1. monoclinic hafnia, (Cu_i–Sc_Hf) defect complex, net spin moment: 1 μB for charge -1, 0 μB for charge -2: hybrid DFT (HSE06) (remark: one charge is never the lowest (negative U); such barriers missed their lab check, and real ones can be far lower) classical electron capture barrier at charge -1 from the configuration coordinate diagram 0.00 eV, Eb (Marcus), electron capture, q = -1 0.00 eV